Q: What does DFT-PBEsol give for a (010) film of Ag5Sn (approx. thickness: 9 Å, orientation: {110} (parent cubic basis), substitution: In for outermost Ag) (remark: doubtful)?
A: The D(E) averaged from about 0.2 eV below to about 0.2 eV above EF is 0.316 states/eV per atom.